HSE06 predicts that tin incorporated on the aluminum sublattice in 2H-AlN (charge 0, spin 1/2, about Cs symmetry, nucleus: Al with 4 N at 1.89 to 1.90 Å, 5.22 Å from the atom with the most spin) (remark: this charge is never the stable one; rough, as it's sensitive to the k-mesh; the isotropic part lacks core polarization) has an isotropic ²⁷Al hyperfine coupling a of 9.93 MHz and an axial ²⁷Al hyperfine coupling b (A∥ = a + 2b) of 0.32 MHz. PBEsol on HSE06 geometries gives carbon incorporated on the aluminum sublattice adjacent to fluorine incorporated on the oxygen sublattice in corundum (Al2O3) (charge +3, spin 1/2, about C1 symmetry, nucleus: Al with 6 O at 1.83 to 2.00 Å, 1.88 Å from the atom with the most spin) (remark: the isotropic part lacks core polarization) an isotropic ²⁷Al hyperfine coupling a of -18.5 MHz and an axial ²⁷Al hyperfine coupling b (A∥ = a + 2b) of 0.53 MHz.